{"compound": "L12 Ni3Ge", "system": "Sb substitutional on Ni (Sb_Ni), 8.33% Sb", "method": "optB88-vdW", "density of states within about 0.4 eV of the Fermi energy [states/eV per atom]": 0.703}
{"compound": "La2FeZnO6", "space_group": "R-3, rhombohedral", "system": "neutral O vacancy defect (Vac_O), 40-atom cell", "method": "WC", "remark": "doubtful: the result may owe much to the strain of another method's geometry", "density of states within about 0.4 eV of the Fermi energy [states/eV per atom]": 0.335, "spin polarization around the Fermi energy [%]": -43.97, "net spin magnetization integrated over the cell [Bohr magnetons]": 17.62, "maximum site-projected spin moment [Bohr magnetons]": 3.726}
{"compound": "TiTa3W2N6", "space_group": "P3m1, trigonal", "system": "neutral N vacancy defect (Vac_N) (site 1 of 6), 48-atom cell", "method": "HSE", "density of states within about 0.4 eV of the Fermi energy [states/eV per atom]": 0.248, "spin polarization around the Fermi energy [%]": -14.11, "net spin magnetization integrated over the cell [Bohr magnetons]": 1.322, "maximum site-projected spin moment [Bohr magnetons]": 0.195}
{"compound": "Zr2CrZn", "space_group": "P4/mmm", "system": "Ni substituting for Cr, 1 in 8", "method": "BEEF-vdW", "density of states within about 0.4 eV of the Fermi energy [states/eV per atom]": 1.001, "spin polarization around the Fermi energy [%]": -31.41, "net spin magnetization integrated over the cell [Bohr magnetons]": 10.88, "maximum site-projected spin moment [Bohr magnetons]": 2.299}
{"compound": "LuMn4Al8", "space_group": "C2/m", "system": "Ni substituting for Al (14-fold site), 1 in 16", "method": "r2SCAN+rVV10", "density of states within about 0.4 eV of the Fermi energy [states/eV per atom]": 0.666}
{"compound": "Rh6In3B2Sn2", "space_group": "P-62m, hexagonal", "system": "neutral In vacancy defect (Vac_In), 26-atom cell", "method": "HSEsol", "density of states within about 0.4 eV of the Fermi energy [states/eV per atom]": 0.299}
{"compound": "BaPt2Al2", "space_group": "P4/nmm, tetragonal", "method": "r²SCAN", "density of states within about 0.4 eV of the Fermi energy [states/eV per atom]": 0.530}
{"compound": "Pt2PdNi5", "space_group": "R3m, rhombohedral", "system": "Ag substitutional on Ni (Ag_Ni) (site 1 of 5), 5% Ag", "method": "GGA-PBEsol", "density of states within about 0.4 eV of the Fermi energy [states/eV per atom]": 1.423, "spin polarization around the Fermi energy [%]": -59.61, "net spin magnetization integrated over the cell [Bohr magnetons]": 16.12, "maximum site-projected spin moment [Bohr magnetons]": 0.789}